Formula & Case & Functional & Remark & Result \\
\hline
inward diffusive transport of oxygen at the stepped (101̄5)-oriented Ru surface & O coverage 4.9 nm⁻² (5 per cell), least strongly bound atom, lowest-energy adsorption site → lowest-energy subsurface site (depth ≤ 2.15 Å), others stay on the surface & BEEF-vdW on rescaled rev-vdW-DF2 geometries & not checked against measurements & overall activation barrier E_a (not ZPE-corrected) 2.04 eV \\
clean rutile-type SnO₂(110) & etch step *OH + *OH → *O + H2O(g) (H2O forming from OH and a neighbouring OH; once the site has reacted with 2 HBr), lateral cell size: 1.29 nm² & RPBE//r2SCAN+rVV10 & not checked against measurements; a higher saddle may lie on the way; includes a rearrangement after desorption; sensitive to the slab's thickness; the initial surface may have a lower form & max(E_later − E_earlier) over all pairs of states on the reaction pathway, desorption included 2.07 eV \\
outward diffusion of H at the ferromagnetic Co(0001) surface & least tightly bound of 5 adsorbed H per cell (10.5 per nm²), returning to its most stable surface site from its most stable site up to 2.15 Å below, with the others kept on the surface & RPBE on rescaled rev-vdW-DF2 geometries & not checked against measurements & overall activation barrier E_a (not ZPE-corrected) 0.16 eV \\
inward O transport at the ε-TaN(101̄1) surface terminated by N & 1.2 O/nm², most stable surface site → most stable subsurface site within the top 2.15 Å & r2SCAN+rVV10 on rescaled rev-vdW-DF2 geometries & not checked against measurements & overall activation barrier E_a (not ZPE-corrected) 2.67 eV \\
(101̄0) surface of AlN with one NH₂ group on each outermost aluminum atom and one hydrogen atom on each outermost nitrogen atom & reaction N-AlMeCl* + H → N-AlMe* + HCl (ligand's removal by a hydrogen atom; following N-H* + AlMe2Cl → N-AlMeCl* + CH4; the grafted Al is bonded to one N and one NH2 of the surface), computational cell spanning 0.93 nm^2 & rev-vdW-DF2//r2SCAN+rVV10 & not checked against measurements; a lower path may exist; includes a rearrangement after desorption; no saddle was found & overall barrier E_b (biggest climb from any state to a downstream state, up to and including desorption) 0.86 eV \\
surface site with coordination number 5 on α-AlF₃(011̄2) & ligand transfer F* + CCl4 → Cl* + CFCl3, which hands Cl to a top Al atom (originally bonded to 5 F), in-plane supercell area: 1.92 nm2 & HSE06-D3(BJ)//r2SCAN+rVV10 & r2SCAN+rVV10 missed its lab check on barriers; the ligand ends on another atom; the saddle may be that of another motion & largest cumulative energy rise from any state to a later one on the reaction and desorption pathway 0.63 eV \\
GaF₃ (amorphous) & ligand transfer F* + TiCl4 → Cl* + TiFCl3, which hands Cl to a top Ga atom (originally bonded to 5 F), in-plane supercell area: 1.39 nm2 & rev-vdW-DF2//r2SCAN+rVV10 & r2SCAN+rVV10 missed its lab check on barriers; a higher saddle may lie on the way; a ligand has nearly transferred in the adsorbed state; a lower path may exist; a more strongly bound state lies off this path; one site of one small amorphous model; the barrier may be largely the molecule's release from another site; the saddle may be that of another motion & largest cumulative energy rise from any state to a later one on the reaction and desorption pathway 0.46 eV \\
hydroxylated hexagonal La₂O₃(0001) surface with 10.0 OH/nm² & reaction OH* + H2S → SH* + H2O (surface group's replacement), 1.20 nm² simulation cell & ωB97M-V//r2SCAN+rVV10 & not checked against measurements; no saddle was found; the barrier from the intact adsorbed state is unknown; the product isn't quite the equation's & max(E_j − E_i) over all states i and later states j of the reaction path, including the desorbed state 0.24 eV \\